Formula & Symmetry & System & Theory & Result \\
\hline
HfSnPtSe6 & R3 & +2.4% biaxial strain in the (0001) plane & rVV10 & strain-induced change in total energy 8.279 meV/atom; ⟨σ$_{∥}$⟩ (tension positive) 2.042 GPa \\
CaSnO3 & Cmcm & -2% uniaxial strain along [100] & PBEsol & strain-induced change in total energy 5.073 meV/atom; uniaxial stress (+ tensile, − compressive) -6.770 GPa \\
Mg5Y & Cmmm & +1.2% shear strain between [001] and [100] & PET-OMAD-S (machine-learned potential) & strain-induced change in total energy 0.339 meV/atom; shear stress σ$_{s}$ 0.371 GPa \\
hexagonal ZnTiO$_{3}$ & - & +1.2% biaxial strain in the (0001) plane & LDA+U & strain-induced change in total energy 3.851 meV/atom; ⟨σ$_{∥}$⟩ (tension positive) 5.053 GPa \\
NbP$_{2}$ & C2/m, monoclinic & +1% biaxial strain in the (001) plane & AM05 & strain-induced change in total energy 2.891 meV/atom; ⟨σ$_{∥}$⟩ (tension positive) 3.166 GPa \\
ordered In$_{0.5}$Ga$_{0.5}$P$_{0.25}$As$_{0.75}$ & P3m1, trigonal & +1.2% uniaxial strain along [0001] & PBEsol & strain-induced change in total energy 1.335 meV/atom; uniaxial stress (+ tensile, − compressive) 1.442 GPa \\
K$_{3}$Na$_{6}$As$_{2}$P & Immm, orthorhombic & +3% biaxial strain in the (010) plane & r²SCAN & strain-induced change in total energy 6.018 meV/atom; ⟨σ$_{∥}$⟩ (tension positive) 1.274 GPa \\
CaMg$_{2}$H$_{6}$ & P4/mmm, tetragonal & +0.8% biaxial strain in the (110) plane & LDA & strain-induced change in total energy 0.424 meV/atom; ⟨σ$_{∥}$⟩ (tension positive) 0.902 GPa \\
hexagonal Mn$_{3}$Ge & - & +2.4% biaxial strain in the (0001) plane, other dimensions held & PET-OMat-S (machine-learned potential) & strain-induced change in total energy 6.822 meV/atom; ⟨σ$_{∥}$⟩ (tension positive) 3.444 GPa \\
Ca2BiBr & R-3m & -1% uniaxial strain along [0001] & r²SCAN & strain-induced change in total energy 0.291 meV/atom; uniaxial stress (+ tensile, − compressive) -0.280 GPa \\
Al$_{4}$NAs$_{3}$ & Amm2, orthorhombic & +3% biaxial strain in the (010) plane & r²SCAN & strain-induced change in total energy 17.43 meV/atom; ⟨σ$_{∥}$⟩ (tension positive) 4.707 GPa \\
Cs$_{2}$AuAs & Cmcm, orthorhombic & +1.5% biaxial strain in the (001) plane, other dimensions held & r²SCAN & strain-induced change in total energy 2.377 meV/atom; ⟨σ$_{∥}$⟩ (tension positive) 0.653 GPa \\
Cd3ZnSeTe3 & R3m & -0.75% biaxial strain in the (10-10) plane & optB88-vdW & strain-induced change in total energy 0.701 meV/atom; ⟨σ$_{∥}$⟩ (tension positive) -0.464 GPa \\
K2NiF4-type Ca$_{2}$SiO$_{4}$ & - & +2% biaxial strain in the (100) plane & BEEF-vdW & strain-induced change in total energy 7.032 meV/atom; ⟨σ$_{∥}$⟩ (tension positive) 5.213 GPa \\
Ni$_{8}$Sn & I4/mmm, tetragonal & -3% biaxial strain in the (001) plane & SevenNet-l3i5 (machine-learned potential) & strain-induced change in total energy 14.73 meV/atom; ⟨σ$_{∥}$⟩ (tension positive) -7.213 GPa \\
ordered Sc$_{0.5}$In$_{0.25}$Al$_{0.25}$N & R$\bar{3}$m, rhombohedral & +0.75% biaxial strain in the (0001) plane & rMS-RPBEl & strain-induced change in total energy 1.576 meV/atom; ⟨σ$_{∥}$⟩ (tension positive) 3.465 GPa \\
ordered Si$_{0.5}$Sn$_{0.5}$ & P$\bar{6}$m2, hexagonal & +1% biaxial strain in the (0001) plane & PET-OMAD-S (machine-learned potential) & strain-induced change in total energy 2.085 meV/atom; ⟨σ$_{∥}$⟩ (tension positive) 1.217 GPa \\
ordered In$_{0.6}$Ga$_{0.4}$P$_{0.4}$Sb$_{0.6}$ & C2, monoclinic & +1.6% biaxial strain in the (010) plane, other dimensions held & r²SCAN & strain-induced change in total energy 5.593 meV/atom; ⟨σ$_{∥}$⟩ (tension positive) 1.888 GPa \\
Pb$_{2}$SnSTe$_{2}$ & P3m1, trigonal & -1.6% biaxial strain in the (0001) plane & PET-OMat-S (machine-learned potential) & strain-induced change in total energy 2.693 meV/atom; ⟨σ$_{∥}$⟩ (tension positive) -0.862 GPa \\
ordered Hf$_{0.5}$Zr$_{0.5}$O$_{2}$ & I$\bar{4}$m2, tetragonal & +1.5% biaxial strain in the (001) plane, other dimensions held & PBEsol & strain-induced change in total energy 8.199 meV/atom; ⟨σ$_{∥}$⟩ (tension positive) 6.420 GPa \\
ordered Sn$_{0.1}$Ge$_{0.3}$Si$_{0.6}$ & R3m, rhombohedral & -1.2% biaxial strain in the (0001) plane & r2SCAN+SOC & strain-induced change in total energy 3.985 meV/atom; ⟨σ$_{∥}$⟩ (tension positive) -2.411 GPa \\
beta-TeO$_{3}$ & - & -3% biaxial strain in the (11-20) plane & optB88-vdW & strain-induced change in total energy 18.98 meV/atom; ⟨σ$_{∥}$⟩ (tension positive) -8.585 GPa \\
LuAgSSe & R$\bar{3}$m, rhombohedral & +3% biaxial strain in the (11-20) plane, other dimensions held & PBEsol & strain-induced change in total energy 17.46 meV/atom; ⟨σ$_{∥}$⟩ (tension positive) 4.020 GPa \\
rhombohedral graphite (C) & R$\bar{3}$m, rhombohedral & +1% uniaxial strain along [11-20] & r2SCAN+rVV10 & strain-induced change in total energy 2.882 meV/atom; uniaxial stress (+ tensile, − compressive) 10.50 GPa \\